Ta3PoI5 (space group P-1) by r²SCAN+rVV10 -> net magnetic moment 0.0 μB/atom
Rb2CuInCl6 (space group R3) by r²SCAN+rVV10 -> net magnetic moment 0.0 μB/atom
GdIr3 (space group P6_3/mmc) by DFT-r2SCAN (remark: the magnetic order is undecided) -> net magnetic moment 1.7 μB/atom
NaLiGa2S4 (space group I-4) by r²SCAN+rVV10 -> net magnetic moment 0.0 μB/atom
CsKS (space group P4/nmm) by HSEsol -> net magnetic moment 0.0 μB/atom
SrAg6O8 (space group Pm-3) by DFT-r2SCAN -> net magnetic moment 0.0 μB/atom
rubidium hexachlorostannate(IV) (space group Fm-3m) by r²SCAN+rVV10 -> net magnetic moment 0.0 μB/atom
Ra2PbSn2S5 (space group Pc) by r²SCAN+rVV10 -> net magnetic moment 0.0 μB/atom
Pb7As6O21Cl2 (space group P6_3/m) by r²SCAN+rVV10 -> net magnetic moment 0.0 μB/atom
CsReF4 (space group I4/mcm) by r²SCAN+rVV10 -> net magnetic moment 0.0 μB/atom
Li2CoSe2 (space group Pmma) by DFT-r2SCAN -> net magnetic moment 0.0 μB/atom
rock salt scandium monosulphide (space group Fm-3m) by DFT-r2SCAN -> net magnetic moment 0.0 μB/atom
LaZnSbO (space group P4/nmm) by DFT-PBE -> net magnetic moment 0.0 μB/atom
Li3RuCu3 (space group P-3) by DFT-r2SCAN (remark: the magnetic order is undecided) -> net magnetic moment 0.0 μB/atom
LiMnRhAs (space group F-43m) by DFT-r2SCAN -> net magnetic moment 1.0 μB/atom
Ca5Mn3O8 (space group F222) by r²SCAN+U (remark: the magnetic order is undecided) -> net magnetic moment 0.3 μB/atom
LaTiTaO6 (space group Cc) by DFT-r2SCAN -> net magnetic moment 0.0 μB/atom
BeV2SiO8 (space group C2) by DFT-r2SCAN -> net magnetic moment 0.0 μB/atom
NbI3Br2 (space group C2/m) by r²SCAN+D4 -> net magnetic moment 0.0 μB/atom
NaMnInS3 (space group Cmcm) by DFT-r2SCAN -> net magnetic moment 0.0 μB/atom
Rb4LiAgO4 (space group C2/m) by DFT-r2SCAN -> net magnetic moment 0.0 μB/atom
Fe3Co3AsP2 (space group Imm2) by DFT-r2SCAN -> net magnetic moment 1.3 μB/atom
Rb2TlLuF6 (space group P1) by DFT-HSE06 -> net magnetic moment 0.0 μB/atom
MgMoO4 (space group Imm2) by DFT-PBE -> net magnetic moment 0.0 μB/atom
LuNiPb (space group P-62m) by DFT-r2SCAN -> net magnetic moment 0.0 μB/atom
Cd3GaSb3 (space group P2_1/c) by r²SCAN+rVV10 -> net magnetic moment 0.0 μB/atom
coesite-type BeF2 (space group C2/c) by DFT-HSE06 -> net magnetic moment 0.0 μB/atom
Na2CoTiO4 (space group Pc) by DFT-r2SCAN -> net magnetic moment 0.0 μB/atom
NaCuFe2S4 (space group I-42m) by DFT-r2SCAN -> net magnetic moment 0.0 μB/atom
LiMnOF2 (space group Cc) by DFT-r2SCAN -> net magnetic moment 0.0 μB/atom
MgCuGa (space group F-43m) by DFT-r2SCAN -> net magnetic moment 0.0 μB/atom
Zr5S9F2 (space group Cm) by r²SCAN+rVV10 -> net magnetic moment 0.0 μB/atom